Calculated properties

Formula; Method; Remark; Binding energy of the free neutral atom to the sheet (positive if bound) [eV]
atomic gold adsorbed on a freestanding monolayer of gray arsenic; rev-vdW-DF2; not checked against measurements; 1.65
an adatom of Na on free-standing monolayer InSe; rev-vdW-DF2; "depends on the cell's size; not checked against measurements"; 1.71
single Ru atom adsorbed on a suspended 2H-WS₂ monolayer; r2SCAN+rVV10; not checked against measurements; 2.53
Se adatom on the S side of free-standing monolayer Janus 2H-MoSSe; HSE06; not checked against measurements; 1.14
single Hf atom adsorbed on a suspended 2H-MoTe₂ monolayer; rev-vdW-DF2; "the same atoms are lower as another defect; not checked against measurements"; 1.93
single Cu atom adsorbed on a suspended 2H-MoS₂ monolayer; HSE06; not checked against measurements; 0.96
single Au atom adsorbed on a suspended 2H-WTe₂ monolayer; HSE06; not checked against measurements; 0.72
Si_i (intralayer) in free-standing monolayer 2H-WSe₂; r2SCAN+rVV10; "the same atoms are lower as another defect; not checked against measurements"; 0.98
interstitial Se inside the layer of free-standing Janus 2H-WSSe monolayer; rev-vdW-DF2; "the same atoms are lower as another defect; not checked against measurements"; -3.74
Cr_i (intralayer) in free-standing monolayer 2H-MoSe₂; HSE06; "the same atoms are lower as another defect; not checked against measurements"; -1.03
1T-PtSe₂ (monolayer, free-standing), defect: Al adatom; rev-vdW-DF2; "depends on the cell's size; the same atoms are lower as another defect; not checked against measurements"; 2.34
adatom of Se on free-standing pentagonal monolayer PdSe₂; r2SCAN+rVV10; "depends on the cell's size; not checked against measurements"; 2.00
1T-HfS₂ (monolayer, free-standing), defect: Au adatom; HSE06; "depends on the cell's size; not checked against measurements"; 0.57
an adatom of Au on free-standing monolayer 1T-SnSe2; rev-vdW-DF2; not checked against measurements; 2.57
1T-ZrS₂ (monolayer, free-standing), defect: Au adatom; rev-vdW-DF2; "depends on the cell's size; not checked against measurements"; 1.62
Se_ad on free-standing puckered single-layer SnSe; HSE06; not checked against measurements; 1.99